Simulation summary

compound	symmetry	method	energy above hull [meV/atom]	cohesive energy [eV/atom]	density [g/cm³]	formation energy with spin-orbit coupling [eV/atom]
AuRhS$_2$	P2/c	r2SCAN	59	4.14	8.17	-0.438